At the rev-vdW-DF2 level, Ta(CH3O)(NH3)* decomposition to Ta(CH3O)* and NH3* over the N-terminated (10-11) facet of epsilon-TaN shows a Ta-N separation at the saddle point for the dissociating bond of 3.25 Å, an imaginary frequency of the transition state (magnitude, rigid slab) of 59 cm⁻¹, a Q_ads^TS (Bader, net) of 0.79 e and a ΔE_ZPE‡ for the forward reaction of -0.03 eV.